cubic Al3 Ba1 Ru1 (space group Pm-3m, no. 221); r²SCAN; DOS(EF) 0.37 per eV per atom
hexagonal Ca3 Ge2 In3 Pt1 (space group P-62m, no. 189); r²SCAN; DOS(EF) 0.25 per eV per atom
rhombohedral Ni3 Sc2 Zn2 (space group R-3m, no. 166); r²SCAN; DOS(EF) 0.49 per eV per atom
hexagonal ordered Mo2Sn0.5Ge0.5C (space group P-6m2, no. 187); r²SCAN; DOS(EF) 0.56 per eV per atom
tetragonal Ag5 Mg1 Sb1 (space group P4/mmm, no. 123); r²SCAN; DOS(EF) 0.38 per eV per atom
monoclinic ordered Hf1.5Zr0.5N (space group C2/m, no. 12); r²SCAN; DOS(EF) 0.73 per eV per atom
monoclinic As4 Ca2 Hf1 Nb1 (space group P2/m, no. 10); r²SCAN; DOS(EF) 0.38 per eV per atom
tetragonal As2 La2 O2 Pd1 Rh1 (space group P-4m2, no. 115); r²SCAN; DOS(EF) 0.40 per eV per atom
V2FeRh3 (space group Cmmm); r²SCAN; DOS(EF) 0.60 per eV per atom
CoSnS (space group Pmn21); r²SCAN; DOS(EF) 0.41 per eV per atom
monoclinic Au2 Pt1 Sr2 (space group C2/m, no. 12); r²SCAN; DOS(EF) 0.31 per eV per atom
rhombohedral Cd2 La15 Rh5 (space group R3m, no. 160); r²SCAN; DOS(EF) 0.96 per eV per atom
monoclinic ordered NiGe0.25Si0.75 (space group P2_1/m, no. 11); r²SCAN; DOS(EF) 0.26 per eV per atom
orthorhombic Hf5 P7 Pd9 (space group Amm2, no. 38); r²SCAN; DOS(EF) 0.26 per eV per atom
TiFe (space group Pm-3m); r²SCAN; DOS(EF) 0.19 per eV per atom
tetragonal Ir1 Pd1 Sn4 (space group P4/mmm, no. 123); r²SCAN; DOS(EF) 0.31 per eV per atom